DFT results

Task: estimate the HSE06 result for hexagonal KZnP in P6$_{3}$/mmc.
Answer: HSE06 Fermi surface complexity factor for electrons 0.9, m$_{e}$* (HSE06, lightest direction) 0.21 m0, maximum eigenvalue of the electron effective mass tensor at the HSE06 level 0.24 m0, HSE06 minimum direct CB1–CB2 splitting near the CBM 0.84 eV, assured N$_{v}$*K* for electrons (HSE06) 0.93 and assured electron density-of-states effective mass (HSE06) 0.21 m0

Q: What does HSE06 give for orthorhombic Bi$_{2}$GeO$_{5}$ in Cmc2$_{1}$?
A: The HSE06 Fermi surface complexity factor for electrons is 1.1, the m$_{e}$* (HSE06, lightest direction) is 0.43 m0, the maximum eigenvalue of the electron effective mass tensor at the HSE06 level is 1.18 m0, the HSE06 minimum direct CB1–CB2 splitting near the CBM is 0.78 eV, the assured N$_{v}$*K* for electrons (HSE06) is 1.1 and the assured electron density-of-states effective mass (HSE06) is 0.60 m0.

Q: What does HSE06 give for orthorhombic SrGa$_{2}$Te$_{4}$ in Cccm?
A: The HSE06 Fermi surface complexity factor for electrons is 1, the m$_{e}$* (HSE06, lightest direction) is 0.23 m0, the maximum eigenvalue of the electron effective mass tensor at the HSE06 level is 0.25 m0, the HSE06 minimum direct CB1–CB2 splitting near the CBM is 1.35 eV, the assured N$_{v}$*K* for electrons (HSE06) is 1 and the assured electron density-of-states effective mass (HSE06) is 0.23 m0.

Q: What does HSE06 give for orthorhombic In$_{5}$As$_{3}$Se$_{3}$ in Pmm2?
A: The HSE06 Fermi surface complexity factor for electrons is 0.9, the m$_{e}$* (HSE06, lightest direction) is 0.09 m0, the maximum eigenvalue of the electron effective mass tensor at the HSE06 level is 0.11 m0, the HSE06 minimum direct CB1–CB2 splitting near the CBM is 1.49 eV, the assured N$_{v}$*K* for electrons (HSE06) is 0.9 and the assured electron density-of-states effective mass (HSE06) is 0.09 m0.

Task: estimate the HSE06 result for AgZn3GaS5 in P1.
Answer: HSE06 Fermi surface complexity factor for electrons 1, m$_{e}$* (HSE06, lightest direction) 0.19 m0, maximum eigenvalue of the electron effective mass tensor at the HSE06 level 0.22 m0, HSE06 minimum direct CB1–CB2 splitting near the CBM 0.97 eV, assured N$_{v}$*K* for electrons (HSE06) 1 and assured electron density-of-states effective mass (HSE06) 0.21 m0

Task: estimate the HSE06 result for ottemannite Sn$_{2}$S$_{3}$ in Pnma.
Answer: HSE06 Fermi surface complexity factor for electrons 8.8, m$_{e}$* (HSE06, lightest direction) 0.45 m0, maximum eigenvalue of the electron effective mass tensor at the HSE06 level 2.21 m0, HSE06 minimum direct CB1–CB2 splitting near the CBM 0.00 eV, assured N$_{v}$*K* for electrons (HSE06) 3.8 and assured electron density-of-states effective mass (HSE06) 1.62 m0

Q: What does HSE06 give for tetragonal ZnIn$_{2}$SnSb$_{4}$ in I-42m?
A: The HSE06 Fermi surface complexity factor for electrons is 0.6, the m$_{e}$* (HSE06, lightest direction) is 0.02 m0, the maximum eigenvalue of the electron effective mass tensor at the HSE06 level is 0.02 m0, the HSE06 minimum direct CB1–CB2 splitting near the CBM is 1.17 eV, the assured N$_{v}$*K* for electrons (HSE06) is 0.6 and the assured electron density-of-states effective mass (HSE06) is 0.01 m0.

Task: estimate the HSE06 result for tetragonal Si$_{2}$BP in I-42d.
Answer: HSE06 Fermi surface complexity factor for electrons 2.6, m$_{e}$* (HSE06, lightest direction) 0.23 m0, maximum eigenvalue of the electron effective mass tensor at the HSE06 level 1.78 m0, HSE06 minimum direct CB1–CB2 splitting near the CBM 0.00 eV, assured N$_{v}$*K* for electrons (HSE06) 1.7 and assured electron density-of-states effective mass (HSE06) 0.54 m0

Q: What does HSE06 give for trigonal InGeTe$_{3}$ in P-31m?
A: The HSE06 Fermi surface complexity factor for electrons is 1, the m$_{e}$* (HSE06, lightest direction) is 0.21 m0, the maximum eigenvalue of the electron effective mass tensor at the HSE06 level is 0.39 m0, the HSE06 minimum direct CB1–CB2 splitting near the CBM is 0.10 eV, the assured N$_{v}$*K* for electrons (HSE06) is 1 and the assured electron density-of-states effective mass (HSE06) is 0.15 m0.

Task: estimate the HSE06 result for alpha-Ag$_{3}$VO$_{4}$.
Answer: HSE06 Fermi surface complexity factor for electrons 2.1, m$_{e}$* (HSE06, lightest direction) 0.88 m0, maximum eigenvalue of the electron effective mass tensor at the HSE06 level 3.82 m0, HSE06 minimum direct CB1–CB2 splitting near the CBM 0.87 eV, assured N$_{v}$*K* for electrons (HSE06) 2.1 and assured electron density-of-states effective mass (HSE06) 2.54 m0

Q: What does HSE06 give for tetragonal AgAlSnSe$_{4}$ in I-4?
A: The HSE06 Fermi surface complexity factor for electrons is 1, the m$_{e}$* (HSE06, lightest direction) is 0.19 m0, the maximum eigenvalue of the electron effective mass tensor at the HSE06 level is 0.34 m0, the HSE06 minimum direct CB1–CB2 splitting near the CBM is 1.69 eV, the assured N$_{v}$*K* for electrons (HSE06) is 1 and the assured electron density-of-states effective mass (HSE06) is 0.22 m0.

Q: What does HSE06 give for hexagonal FeBrCl in P6$_{3}$mc (remark: without spin-orbit coupling)?
A: The HSE06 Fermi surface complexity factor for electrons is 1.2, the m$_{e}$* (HSE06, lightest direction) is 6.31 m0, the maximum eigenvalue of the electron effective mass tensor at the HSE06 level is 32.37 m0, the HSE06 minimum direct CB1–CB2 splitting near the CBM is 0.00 eV, the assured N$_{v}$*K* for electrons (HSE06) is 1.2 and the assured electron density-of-states effective mass (HSE06) is 6.60 m0.